Simulation summary

C4TaTi3 (Pm-3m, No. 221)
functional: r2SCAN+SOC
density of states within about 0.4 eV of the Fermi level: 0.238 states/eV per atom

BN4PSi (R3, No. 146), neutral nitrogen vacancy defect (3-fold site), 56-atom cell
functional: HSE06
computed widest gap near the Fermi level: 1.849 eV
computed gap between filled and empty levels: 1.849 eV
net spin moment of the cell: 1 μB
largest spin moment on one atom: 0.115 μB

Sc3Cu (Immm), (010) surface, 4.8 Å film
functional: vdW-DF2
work function: 3.57 eV

Co4Pt5Cu (P4/mmm), (101) surface, 10.6 Å film
functional: r2SCAN+rVV10
work function: 4.87 eV

Al22Ga2Hf9Sc3 (P1, No. 1), middle pair
functional: r²SCAN
shortest distance between the two Ga atoms: 4.554 Å

KAgF6 (R-3m), (11-20) surface, 7.7 Å film
functional: HSEsol
computed smallest direct gap: 3.733 eV

Ir4Mg3Ta (P4/mmm, No. 123), neutral magnesium antisite on the tantalum site, 32-atom cell, from the pure elements
functional: r²SCAN
formation energy: 2.03 eV

BeHg6Te7 (R3, No. 146), neutral tellurium vacancy defect (site 3 of 3), 28-atom cell
functional: HSE12
computed widest gap near the Fermi level: 1.492 eV
computed gap between filled and empty levels: 1.492 eV

CN3V2W2 (Fmm2, No. 42), neutral nitrogen vacancy defect (next to 4 V and 2 W), 24-atom cell, from the pure elements
functional: PET-OMat-S (machine-learned potential)
formation energy: 2.95 eV

CuRh5 (P4/mmm, No. 123)
functional: r²SCAN
density of states within about 0.2 eV of the Fermi level: 1.291 states/eV per atom

Fe5Pd7 (C2/m, No. 12)
functional: MEAM (force field)
shear modulus (Hill average): 44.43 GPa
Young's modulus (Hill average): 122.5 GPa
Poisson's ratio (Hill average): 0.379
longitudinal speed of sound in a polycrystal: 4.711 km/s
transverse speed of sound in a polycrystal: 2.081 km/s
elastic Debye temperature: 291.5 K

PtPd5GeSi2 (Amm2), (010) surface, 22.3 Å film
functional: HSE06
work function: 4.63 eV